HSE run on WMo2Te6 (P-6m2), neutral tellurium vacancy (V_Te) (site 3 of 3), 36-atom simulation cell finished: theoretical widest gap in the density of states around EF = 0.548 eV, theoretical gap between the highest occupied and lowest unoccupied levels = 0.548 eV
LMBJ run on c-boron nitride finished: theoretical band gap = 5.85 eV [experimental value: band gap 6.4 eV (cubic)]
GGA-PBEsol run on ScAlTa2O8 (Cmmm) finished: hole conductivity effective mass (directional harmonic mean) = 1.957 mₑ, arithmetic mean of the Voigt and Reuss shear moduli = 107.3 GPa, modulus of elasticity (Hill average) = 275.3 GPa, isotropic Poisson ratio (VRH) = 0.282, polycrystalline longitudinal sound velocity = 7.089 km s⁻¹
HSE run on V2MoCr (Fm-3m), (110) surface, 12.6 Å film finished: density of states within about 0.2 eV of the Fermi energy = 0.764 states/eV per atom
LDA run on SrAg2Bi2 (P4/nmm) finished: density of states within about 0.2 eV of the Fermi energy = 0.277 states/eV per atom
GGA-PBEsol run on PtAgCuAl9 (P4mm), lead atom occupying an aluminum lattice site (Pb_Al) (site 9 of 9), 1 out of 36 finished: density of states within about 0.4 eV of the Fermi energy = 0.312 states/eV per atom
r2SCAN+SOC run on IrAu8 (I4/mmm), (110) slab, 18.2 Å thin film (remark: doubtful: it includes the strain energy of another functional's geometry) finished: surface energy = 1.13 J m⁻²
vdW-DF-C09 run on Ag3TeSe3Br (R3m), N substituting for Se, 1 in 12 (remark: doubtful: it includes the strain energy of another functional's geometry) finished: substitution energy E_sub = 1.75 eV